Computed values

Task: estimate the r2SCAN+U result for lithium iron(III) pyrophosphate (P2_1).
Answer: elastic constant (C44) 55.9 GPa, elastic constant (C55) 41.5 GPa, elastic constant (C66) 60.1 GPa, elastic constant (C15) -27.1 GPa, elastic constant (C25) -22.3 GPa and elastic constant (C35) -22.2 GPa

Q: What does r2SCAN+rVV10 give for GaTeF (Pm)?
A: The elastic constant (C11) is 32.3 GPa, the elastic constant (C12) is 24.2 GPa, the elastic constant (C13) is 15.0 GPa, the elastic constant (C22) is 87.9 GPa, the elastic constant (C23) is 10.2 GPa and the elastic constant (C33) is 82.6 GPa.